We ran r2SCAN on HSE06 geometries on the (Li_{Al}–H_{i}) defect complex in wurtzite AlN (space group No. 186) (charge 0, spin 1/2, about Cs symmetry, nucleus: Al with 4 N at 1.87 to 1.93 Å and 1 Li at 2.62 Å, 1.93 Å from the atom with the most spin) (remark: the isotropic part lacks core polarization) and found that its isotropic ²⁷Al hyperfine coupling a is -22.8 MHz and its axial ²⁷Al hyperfine coupling b (A∥ = a + 2b) is 1.23 MHz.
We ran DD-PBE0 on HSE06 geometries on the (C_{O}–Si_{Al}) defect complex in α-Al2O3 (charge 0, spin 1/2, about C1 symmetry, nucleus: Al with 5 O at 1.86 to 2.04 Å and 1 C at 2.00 Å, 2.0 Å from the atom with the most spin) (remark: the isotropic part lacks core polarization) and found that its isotropic ²⁷Al hyperfine coupling a is 32.9 MHz and its axial ²⁷Al hyperfine coupling b (A∥ = a + 2b) is 5.14 MHz.